compound; space group; case; method; mean relative phonon linewidth at 300 K (BTE, HSE06, one element's mass changed) [%]; κC/(κP + κC) at T = 300 K (phonon BTE, HSE06, mass substitution on one element) [%]; 4ph share of the total scattering rate of heat-carrying phonons at 300 K (HSE06 phonon BTE, mass substitution on one element) [%]; phonon mean free path at 50% cumulative lattice thermal conductivity at 300 K (BTE, HSE06, one element's mass changed) [nm]
CoPt3O6; Cmmm; temperature: 300, mass of: O, mass: 64.0; Boltzmann equation in the hybrid HSE06, with O's mass set to 64; 0.76; 1.16; 9.7; 56.5
VO; Pmmn; temperature: 300, mass of: O, mass: 40.0; Boltzmann equation in the hybrid HSE06, with O's mass set to 40; 0.39; 0.25; 13.9; 39.6
Y2AuTe; Cmcm; temperature: 300, mass of: Au, mass: 89.0; Boltzmann equation in the hybrid HSE06, with Au's mass set to 89; 1.10; 3.36; 10.9; 15.4